Simulation summary

DD-r2SCANH gives Si substituting for As in Ga4NP2As (P-4m2) (1 in 4) a calculated gap between filled and empty levels of 0.000 eV and a largest spin moment on one atom of 0.169 μB.
r2SCAN+D3(BJ) predicts that a neutral Si vacancy defect (VSi) in tetragonal GaSiZr4 (I422, tetragonal) (24-atom cell) has a density of states within about 0.4 eV of the Fermi level of 0.784 states/eV per atom.